## Cr3Si-type Mo3Sn, substitutional Lu on the Sn site, site fraction 1/8
PBEsol results
ΔE_sub: 1.25 eV

## Al12Nb2TiW (space group Cmm2), neutral antisite Ti on the Al sublattice (next to 8 Al, 2 Ti and 2 W), 48-site supercell
r2SCAN results
D(E) averaged from about 0.4 eV below to about 0.4 eV above EF: 0.243 states/eV per atom

## In2MgSc3, (110) thin film, ≈8 Å thick, In → Tl substitution at the outermost In sites
PBEsol results
average nearest-neighbor distance: 2.997 Å
out-of-plane distance between the outermost atoms: 5.503 Å
shortest interatomic distance between a substituted site and the remainder of the film: 2.982 Å

## Ba4Ta2O9 (space group P63/m), S substituting for O (5-fold site), 1 in 18
MACE-MPA-0 (machine-learned potential) results
ΔE_sub: 3.25 eV

## AlGaS3, neutral antisite Ga on the Al sublattice in a sheet, relative to the pure elements, supercell of 20 atoms
MACE-MPA-0+D3(BJ) (machine-learned potential) results
defect formation energy: 1.30 eV

## Ge2O8ScTa (space group I-4), neutral O vacancy (site 2 of 2), 24-site supercell
HSE06 results
calculated largest spacing between adjacent energy levels near the Fermi level: 3.430 eV
calculated occupied-unoccupied gap: 3.430 eV

## S3SeSnTi (space group Imm2)
HSE06 results
remark: doubtful
calculated lowest direct bandgap: 0.346 eV

## RhCo3Pt2 (space group P-3m1)
r2SCAN results
mean atomic volume: 13.2 A^3/atom

## Al2AsInP2 (space group Cm), neutral antisite As on the P sublattice (next to 3 Al and 1 In), 36-site supercell
r2SCAN results
calculated largest spacing between adjacent energy levels near the Fermi level: 1.838 eV
calculated occupied-unoccupied gap: 1.838 eV

## NbSi10W4 (space group I4/mmm), substitutional As on the Si site (site 3 of 5), As doping level: 10%
r2SCAN results
lattice parameter along the a axis: 3.236 Å
lattice parameter c: 39.75 Å
doped-site bond distance d_avg, averaged over the 10 nearest neighbours: 2.693 Å
relative change in volume per atom: 1.730 %

## Nb2W2Mo3 (space group C2/m), (100) surface, 14.9 Å film
HSE06 results
vacuum work function: 3.88 eV

## Al3RuTa2 (space group P63/mmc)
optB88-vdW results
D(E) averaged from about 0.4 eV below to about 0.4 eV above EF: 0.650 states/eV per atom